amorphous Si$_{3}$N$_{4}$ surface with 4.3 NH$_{2}$ nm⁻² and 4.3 NH nm⁻², reaction N-H* + WCl5 → N-WCl4* + HCl at a full inhibitor layer of acetic acid (bound by AcOH + NH2* → C2H3O2* + NH3; 4.3 per nm²), less one molecule per cell,, 1.16 nm² cell / optB88-vdW//r2SCAN+rVV10 (remark: not checked against measurements; an unconfirmed saddle; its edge-sharing tetrahedra may be unusually reactive; one patch of a glass that a learned potential made; the slab has a lower form) / TS energy relative to separated reactants 0.13 eV / E$_{a}$ from the adsorbed state 1.46 eV / TS energy on the inhibited surface relative to that on the uninhibited surface, each at its best site 1.62 eV
low-density non-crystalline SiO$_{2}$, reaction Si-O + HF → Si-F + H-O of one molecule with one Si-O bond, at one 1.62 Å bond picked for a low transition state, with the attacked Si bonded to 4 O, and the leaving O to 2 Si at an angle of 129° to the bond / rev-vdW-DF2 on r2SCAN+rVV10 geometries (remark: barely checked against measurements; the glass is a bond-switching model; probably about 0.2 eV too low, to judge by coupled cluster on molecules; the attacked bond doesn't fully break) / reaction barrier measured from the free molecule and the empty glass 0.35 eV / E$_{TS}$ − E(lowest state of the molecule beside the bond) 0.70 eV
bare W(110), reaction [S]* + HfCp(NMe2)3 → NMe2* + [S]Hf(C5H5)(NMe2)2* (HfCp(NMe2)3 = (cyclopentadienyl)tris(dimethylamido)hafnium) at a full inhibitor layer of benzenethiol (bound by PhSH → C6H5* + S* + ½ H2; 2.0 per nm²), 1.48 nm² cell / optB88-vdW//r2SCAN+rVV10 (remark: not checked against measurements; from a constrained structure, not a true saddle) / TS energy relative to separated reactants 1.11 eV / E$_{a}$ from the adsorbed state 2.27 eV
a-Al$_{2}$O$_{3}$ with a surface OH coverage of 7.2 per nm², reaction [CH3S]* + MoO2Cl2 → Cl* + [CH3S]MoO2Cl at a full inhibitor layer of methanethiol (bound by MeSH + OH* → CH3S* + H2O; 4.5 per nm²), less one molecule per cell,, 1.11 nm² cell / rev-vdW-DF2//r2SCAN+rVV10 (remark: not checked against measurements; one patch of a glass that a learned potential made; the slab has a lower form) / TS energy relative to separated reactants -0.30 eV / E$_{a}$ from the adsorbed state 0.90 eV / energy change of reaction from isolated reactants to adsorbed products -1.05 eV / overall energy change of reaction from isolated reactants to isolated products -0.31 eV